We ran r²SCAN on the Mn_Al-O_i pair in RuAl (Pm-3m, cubic) (CsCl-type structure, 108-site supercell, separation 1.95 Å, no shared host neighbours, O with 1 Al neighbours) (remark: not checked against measurements; the lone Mn would take another site where the host is poor in Ru) and found that its binding energy (positive for attraction) is -0.450 eV. We ran r2SCAN on r2SCAN+rVV10 geometries on the reaction Si-O + CH3OH → Si-OCH3 + H-O of one molecule with one Si-O bond in OSG network (SiCOH) of composition Si22C22O33H66 with as many CH3 groups as silicon atoms (one bond chosen as representative, 1.63 Å long, coordination 3 O + 1 C at the attacked Si and 2 Si at the leaving O, angle at that O 130°) (remark: barely checked against measurements; the glass is a bond-switching model; probably about 0.2 eV too low, to judge by coupled cluster on molecules) and found that its E_TS (vs. free gas + empty glass) is 1.74 eV and its transition-state energy above the molecule's lowest state beside the bond is 1.91 eV. When the reaction OH(surface) + 1/2 F2(g) → F(surface) + 1/2 O2(g) + 1/2 H2(g) on restructured, hydroxylated tetragonal-phase SrTiO3(001) slab, SrO-terminated, with OH bridging pairs of Sr and lattice OH, 6.6 OH per square nanometre swapped for F (1.21 nm^2 surface supercell) is calculated with RPBE//r2SCAN+rVV10 (remark: not checked against measurements), the mean reaction energy between zero coverage and this coverage is -1.08 eV. We ran r²SCAN on an O_i-Si_La pair in A-La2O3 (charge -1, on the O site with 4 La at 2.37 to 2.45 Å, atom: O with 1 Si at 1.68 Å and 3 La at 2.63 to 2.77 Å, 1.7 Å from the defect) and found that its net Bader charge on O in the ground state is -1.56 e and its Bader charge difference Δq of O (defective minus pristine crystal) is -0.20 e. When a Si dangling bond (backed by three Si, a centre of the Pb family) near the interface of SiO2/Si(001) (model 2) (1.2 Å into the Si from interface 2, total charge 0, reaction: Si• + H2 → Si-H + H) is calculated with LC-ωPBE (remark: one path at one site in one model; the same calculation in HSE06 missed its lab check), the reaction energy for infinitely separated reactants and products is 1.01 eV. We ran PW6B95-D3(BJ)//ωB97X-D3(BJ) on the gas-phase reaction MoOCl4 + Si(OOH)(OSiH3)3 → Mo(OOSi(OSiH3)3)(OH)Cl4 (second reactant: a molecular model of a hydroperoxide; surface modeled: silica) (remark: not checked against measurements; the new group bends back onto the metal, which a surface may not allow) and found that its 298 K reaction enthalpy is 17.4 kJ/mol. When an N dangling bond (backed by two Si) with added F near the interface of nitrided SiO2 on Si0.75Ge0.25(110) strained to Si (0.2 Å into the Si0.75Ge0.25 from interface 2) is calculated with HSE06 (remark: one site in one model), the net spin moment, q = 0 is 0.00 μB, the d_min of the F atom (bond to N, q = 0) is 1.445 Å and the net atomic charge on the F atom from IAO population analysis, charge state 0 is -0.24 e. When an O atom (of a hydroxyl; neighbours Zn at 2.06 Å (which has 4 O), In at 2.23 Å (5 O), In at 2.42 Å (6 O); H at 0.978 Å; 0.98 Å from the defect) at interstitial H (charge +1; as a hydroxyl; nearest metals Zn at 2.5 Å, In at 2.7 Å, In at 2.8 Å, In at 3.2 Å and In at 3.2 Å) in In-Ga-Zn oxide (amorphous, 2:1:1 metal atomic ratio) is calculated with LAK with a full core hole on r2SCAN geometries (remark: such values missed their lab check; a learned potential made the glass), the O K-edge XAS onset shift vs. the same atom in the defect-free structure is 1.97 eV and the O K-edge NEXAFS centroid shift referenced to the same atom without the defect is 0.97 eV. We ran optB88-vdW//rev-vdW-DF2 on P atom adsorbed on the Al-terminated Ni2Al3(10-11) surface (remark: the same calculation in rev-vdW-DF2 missed its lab check) and found that its formation energy relative to PH3(g) and H2(g) is -2.07 eV. We ran HSE06 ΔSCF on r2SCAN+rVV10 geometries on a surface Hf atom (bonded to 6 O, and to F of the adsorbate; 1.0 Å below the adsorbate-free surface's top heavy atom; one of 2 alike) beside intact adsorbed MoF6 on clean monoclinic HfO2(001) surface (coverage 0.95 × 10¹⁴ cm⁻²) (remark: its lab check passed, but had no case like this; the surface is metastable, as it has a lower form; partly dissociated, with a bond stretched by over 18%; its calibration, in a metal, may not carry over; at best metastable, as a reacted form is lower; a bond of the surface opens; less sure for a transition metal in a compound) and found that its BE(Hf 4f7/2) relative to E_vac of the surface prior to adsorption (single-line experimental calibration) is 22.11 eV. We ran r2SCAN ΔSCF on r2SCAN+rVV10 geometries on a surface Al atom (bonded to 4 O, and to Cl of the adsorbate; 0.8 Å above the adsorbate-free surface's top heavy atom) beside reacted WOCl4 (split into Cl2OW (on Al and O) and 2 × Cl (on Al)) on Al2O3(0001) (α phase, clean surface) (coverage 0.73 × 10¹⁴ cm⁻²) (remark: its lab check passed, but had no case like this; other products may be lower) and found that its E_B(Al 2p3/2) − E_B(substrate Al 2p3/2) is 0.09 eV, its Al 2p3/2 initial-state shift vs. the substrate line is -0.10 eV and its final-state contribution to the Al 2p3/2 core-level shift relative to the substrate peak is 0.19 eV. We ran r²SCAN on an O atom (bonded to 2 Ga and 1 Zn; to 2 Ga and 2 Zn without the defect; 2.23 Å from the defect) at an O vacancy (charge +2; the missing O was bonded to 1 In and 2 Ga; nearest metals Ga at 2.4 Å, In at 2.5 Å, Ga at 3.4 Å, In at 3.4 Å and Ga at 3.4 Å) in In-Ga-Zn oxide (amorphous, 2:3:1 metal atomic ratio) (remark: such values missed their lab check; a learned potential made the glass; includes a lasting rearrangement of the glass; the sign means little, as η is near 1) and found that its ¹⁷O QCC (C_Q) is 4.79 MHz and its asymmetry parameter of the nuclear quadrupole interaction is 0.97. When an ordered monolayer of the thiol C6H6S (R-SH → RS* + H*, R = phenyl, H* on a surface anion) on bare MgO(100) (3.25 molecules per nm², 2 per cell) is calculated with BEEF-vdW on rev-vdW-DF2 geometries (remark: not checked against measurements; protons moved, so the layer isn't quite the equation's product), the reaction energy per molecule relative to the uncoated surface and gas-phase molecules (negative = favorable) is -0.54 eV. When the band of the wag of H bonded to B and Ru (the higher in wavenumber of 2 such; one mode per cell) at the reacting site after the step BH3 → BH2* + H* on bare Ru(0001) (1.0 nm² cell) is calculated with PBEsol (remark: not checked against measurements; the product may have lower forms), the integrated IR absorption intensity per cell, polarised along the surface normal is 0.2 km/mol. When an O atom (bonded to 4 In at 2.16 to 2.29 Å) in amorphous oxide of In and Zn in the atomic ratio 5:1 (no defects, quench #6) is calculated with r2SCAN with semicore states (remark: such values missed their lab check; a learned potential made the glass; the sign means little, as η is near 1), the ¹⁷O QCC (C_Q) is 3.16 MHz. When a Ga atom (bonded to 4 O; 3.79 Å from the defect) at an O vacancy holding one H (charge +1; as H on metal; the missing O was bonded to 3 In and 1 Ga; nearest metals Ga at 1.9 Å, In at 2.3 Å, In at 2.6 Å, In at 2.7 Å and Ga at 3.6 Å) in amorphous oxide of In and Ga in the atomic ratio 1:1 is calculated with r²SCAN (remark: not checked against measurements; a learned potential made the glass; without the cell's charged background, about 0.2 eV higher per unit of positive charge; with the core hole its sign may differ), the Ga 1s binding energy shift without final-state effects, relative to the Ga average in the defect-free film is 0.62 eV and the Ga 1s binding energy shift in the initial-state approximation, relative to the same atom without the defect is 0.03 eV. When Mg on Si's site next to Sc on Si's site in 4H-SiC (P63mc) (4H polytype, charge +1, spin 2, on the hexagonal site of Si and the quasi-cubic site of Si, about Cs symmetry, nucleus: Sc with 5 C at 2.09 to 2.87 Å, part of the defect, 2.16 Å from the atom with the most spin) is calculated with DD-PBE0 on HSE06 geometries (remark: transition-metal guests' couplings missed their lab check; the ground state is unsure), the a_iso(⁴⁵Sc) is 17.6 MHz and the ⁴⁵Sc dipolar hyperfine coupling constant T (A_∥ = a_iso + 2T) is 7.60 MHz. When LiF (Fm-3m, cubic) (tensile axis ∥ [111], all other σ_ij = 0) is calculated with r²SCAN, the ε_trans (⊥ load, ⊥ [1-10]) at ε_axial = +15% is -0.9 %. We ran PBEsol on r2SCAN geometries on Sc_Hf in Hf (P6_3/mmc, hexagonal) (remark: not checked against measurements) and found that its E_sol(Sc) vs. bulk Sc is -0.10 eV. We ran TASK on an As dangling bond (backed by two Ga and one As) with S in place of the As near the interface of Al2O3 on As-terminated GaAs(001) (site in GaAs, distance to interface 2 = 1.2 Å, lower (001) face with As termination, next to Al2O3) (remark: one site in one model; shallow levels aren't counted) and found that its stable charge state at the VBM of GaAs is 0.00 e and its q (E_F at GaAs CBM) is -2 e. We ran one-shot HSE06 on r2SCAN+rVV10 orbitals and geometries on a freestanding HfO2 membrane with (101) faces and 6 cation layers, derived from the tetragonal P42/nmc polymorph (indexed on a 3.6 × 3.6 × 5.2 Å cell, with 2 H2O taken up on each face, doped with 1 La for Hf and 1 interstitial H per 45 Å² cell, dopants in the outermost cation layer at the face with the lower vacuum level before doping) (remark: not checked against measurements; includes the doped film's leaving its phase; sensitive to the arrangement of H; the k-mesh can miss a band edge) and found that its surface ionization energy, face with the higher undoped-film vacuum level is 7.72 eV, its ionisation energy at the face with the lower vacuum level before doping is 5.12 eV, its electron affinity at the face with the higher vacuum level before doping is 3.54 eV, its EA on the side with the lower vacuum level before dopant incorporation is 0.93 eV and its calculated E_gap (counting any surface states) is 4.19 eV. When B_i in CoSi2 (Fm-3m, cubic) (B kicks out one Co and occupies its site, B2H6 and H2 partial pressures of 1 bar each, neglecting compound formation) is calculated with PBEsol on rescaled r2SCAN geometries (remark: not checked against measurements; the lowest interstitial has a host atom off its site, which may take a high barrier to reach; in the undisturbed crystal it would dissolve less, bind to vacancies much more strongly and perhaps move faster; beyond the dilute limit, so only a formal value), the log₁₀ c_eq (dissolved B atoms per host atom, T = 100 °C) is -1.4, the log₁₀ c_eq (dissolved B atoms per host atom, T = 400 °C) is 1.9 and the log₁₀ c_eq (dissolved B atoms per host atom, T = 800 °C) is 3.5. When Ba on Ge's site in rutile GeO2 (P42/mnm) is calculated with HSE06, the maximum stable charge state, q_max is 1 e and the minimum stable charge state is -2 e. When a wurtzite-type Al0.67Sc0.33N(0001) capacitor with Ti-terminated TiN(111) electrodes at zero bias (8 cation planes thick, ordered alloy with zigzag chains of the rarer cation, rock-salt TiN strained to fit the film, single domain, with Si in place of all the outermost cations at its top interface, polarized toward the top interface) is calculated with r2SCAN+rVV10 (remark: not checked against measurements; the electrode is strained by up to 5.6%), the ΔΦ_Bn (top interface, vs. stoichiometric interface) is 0.12 eV. We ran r2SCAN+rVV10 on a V_O–N pair near the amorphous HfO2/1L MoS2 heterointerface (at a depth of 1.1 Å in amorphous HfO2 from interface 1) (remark: one site in one model; the same calculation in HSE06 missed its lab check) and found that its trap level E_t(+1/0) measured from E_V of the MoS2 monolayer is 1.64 eV, its trap level E_t(+1/-1) measured from E_V of the MoS2 monolayer is 1.67 eV and its trap level E_t(0/-1) measured from E_V of the MoS2 monolayer is 1.70 eV. We ran r²SCAN on a V_In-Si_In pair in cubic In2O3 (charge -2, C1 symmetry, local vibrational mode: the highest of 4, mainly a stretch of O-Si) and found that its fraction of the mode's kinetic energy on one O atom 1.63 Å from the defect Si atom is 0.61, its fraction of the mode's kinetic energy localized on the defect's Si atom is 0.34, its fraction of the mode's kinetic energy on one O atom 1.68 Å from the defect Si atom is 0.02 and its vibration angle of the defect's Si atom from a ⟨111⟩ direction is 22 °. We ran PBEsol ΔSCF on r2SCAN geometries on an N atom (bonded to 1 Hf at 2.15 Å and 4 Ta at 2.26 to 2.32 Å; 2.7 Å from the defect's centre; 1.0 Å outside the electrode's outer plane) at interstitial H (1.8 Å into the monoclinic HfO2(001) from the electrode's outer plane) in a stack of monoclinic HfO2(001) between TaN(001) electrodes (remark: atoms' shifts narrowly missed their lab check; one small model of the interface; the stack has a lower, rebuilt form) and found that its Fermi-level-referenced N 1s binding energy (calibrated with one measured line) is 397.75 eV, its N 1s core-level shift relative to the mean binding energy inside the defect-free electrode is -0.26 eV, its ΔE_init(N 1s) relative to the mean binding energy inside the electrode of the defect-free cell is -0.26 eV and its screening contribution to the N 1s binding-energy shift, referenced to the average inside the electrode of the defect-free stack is 0.00 eV. When the reaction Sn* + F* + H(Me2amd)(g) → Sn(Me2amd)* + HF(g) (Me2amd = N,N'-dimethylacetamidinate) at a top Sn atom (originally bonded to 5 O and 1 F) on fluorinated rutile SnO2(110) surface with F coverage of 9.3 nm⁻² (1.29 nm^2 surface supercell) is calculated with RPBE//r2SCAN+rVV10 (remark: not checked against measurements; sensitive to the slab's thickness), the reaction energy of the ligand's uptake is 1.05 eV. When the gas-phase ligand exchange Co(CH2CHCH2)(CO)3 + BCl3 → CoCl(CO)3 + BCl2CH2CHCH2 is calculated with transition-state theory with Eckart tunneling on PW6B95-D3(BJ)//ωB97X-D3(BJ) (ωB97X-V for some structures) (remark: not checked against measurements; part of the path wasn't followed, so the barrier may be higher; needs a change of spin, so may be far slower), the singlet-channel log₁₀[k_∞(100 °C)/(cm³ molecule⁻¹ s⁻¹)] is -25.5, the singlet-channel log₁₀[k_∞(200 °C)/(cm³ molecule⁻¹ s⁻¹)] is -23.3, the singlet-channel log₁₀[k_∞(300 °C)/(cm³ molecule⁻¹ s⁻¹)] is -21.9 and the singlet-channel log₁₀[k_∞(400 °C)/(cm³ molecule⁻¹ s⁻¹)] is -20.9. When antipolar orthorhombic (Pbca) Hf0.5Zr0.5O2 with Ga on 12.5% of the cation sites and compensating vacancies on 3.12% of the O sites (clamped to the polar phase's (111) plane at +2% biaxial strain, in its own lowest orientation, one quasi-random Hf14Zr14Ga4O62 cell) is calculated with r²SCAN (remark: not checked against measurements; the polar phase is strongly distorted), the energy relative to the polar orthorhombic Pca2_1 film is 48.7 meV per formula unit. When a Zn atom (bonded to 4 O; 3.50 Å from the defect) at an O vacancy holding two H (charge +2; as one H on metal and a hydroxyl; the missing O was bonded to 2 In and 2 Zn; nearest metals Zn at 1.8 Å, In at 2.4 Å, In at 2.4 Å, Zn at 2.8 Å and Zn at 3.6 Å) in amorphous In-Zn oxide (In:Zn = 1:5) is calculated with r²SCAN (remark: not checked against measurements; a learned potential made the glass; without the cell's charged background, about 0.2 eV higher per unit of positive charge; with the core hole its sign may differ), the Zn 1s binding energy shift without final-state effects, relative to the Zn average in the defect-free film is -0.08 eV and the Zn 1s binding energy shift in the initial-state approximation, relative to the same atom without the defect is 0.07 eV. When an In atom (bonded to 5 O; 3.03 Å from the defect) at an O vacancy (charge 0; the missing O was bonded to 1 In and 2 Zn; nearest metals Zn at 1.6 Å, Zn at 1.6 Å, In at 2.1 Å, Zn at 2.8 Å and In at 3.0 Å) in amorphous In-Ga-Zn oxide (In:Ga:Zn = 1:1:2) is calculated with r²SCAN (remark: such values missed their lab check, which had only other elements; a learned potential made the glass), the C_Q (e²qQ/h) of ¹¹⁵In is 192 MHz and the asymmetry parameter of the nuclear quadrupole interaction is 0.61.